DFT results

DFT-r2SCAN predicts that K$_2$Cd$_2$SPo$_2$ [C2/m] has a CBM effective mass of 0.15 m₀.

AK13 predicts that MgAg$_2$SiSe$_4$ [I-4] has a CBM effective mass of 0.30 m₀.

DFT-PBEsol predicts that CsAg2YCl6 [R-3] has a CBM effective mass of 0.48 m₀.

DFT-r2SCAN gives NaTlFe$_2$Te$_4$ [C2] (remark: doubtful: it relaxed to a cell whose proportions differ from the given one's by over 8%) a CBM effective mass of 0.96 m₀.

r2SCAN+D3(BJ)-ATM predicts that SrCdH2O2F2 [Pm] has a CBM effective mass of 0.48 m₀.

r2SCAN+D3(BJ) predicts that HgAlSCl [P3m1] has a CBM effective mass of 0.34 m₀.

DFT-r2SCAN gives ZnY$_2$O$_4$ [Cmcm] a CBM effective mass of 0.41 m₀.

DFT-r2SCAN gives RbBe2F5 [C2] a CBM effective mass of 0.58 m₀.

DFT-r2SCAN predicts that Ag$_2$YInI$_6$ [R3] has a CBM effective mass of 0.59 m₀.

DFT-r2SCAN gives Sr2HgMoO6 [I4/m] a CBM effective mass of 0.45 m₀.

DFT-r2SCAN predicts that InGa3AlP5 [R3m] (remark: doubtful) has a CBM effective mass of 0.32 m₀.

DFT (LDA) predicts that Ca$_5$OSe$_4$ [I-4m2] has a CBM effective mass of 1.07 m₀.

MS-PBEl gives GaBAsSb [I2$_1$2$_1$2$_1$] (remark: doubtful) a CBM effective mass of 0.17 m₀.

DFT-r2SCAN gives MgHgS2 [P3m1] a CBM effective mass of 0.15 m₀.

r2SCAN+D4+SOC predicts that B$_5$P$_3$AsSb [R3m] (remark: doubtful: the gap is so narrow that the bands may be inverted) has a CBM effective mass of 0.32 m₀.

SOGGA gives CsAgPo [P4/nmm] (remark: doubtful: the gap is so narrow that the bands may be inverted) a CBM effective mass of 0.07 m₀.